Simulation summary

At the r2SCAN+rVV10 level, a P_i center in zincblende indium antimonide [F-43m] shows a distance from the P atom to its nearest neighbour, In (charge +1) of 2.47 Å.